monoclinic MgInF₅ (C2/c, No. 15), (112̄) face; r2SCAN; specific surface energy: 0.49 J m-2
orthorhombic ScNiZn (Pnma, No. 62), (101) face, NSP calculation; r²SCAN+rVV10; specific surface energy: 1.77 J m-2